First-principles data

We ran rev-vdW-DF2//r2SCAN+rVV10 on an inhibitor layer of pyridine (bound by pyridine → pyridine*) on amorphous SiO2 with 4.1 OH/nm² (1.45 nm² cell) (remark: r2SCAN+rVV10 missed its lab check on layers' densities and losses; one more molecule would fit; one patch of a glass that a learned potential made; the slab has a lower form; this layer may not form) and found that its saturation coverage (until sites run out or further molecules gain over 0.5 eV less than the first) is 2.1 molecules per nm².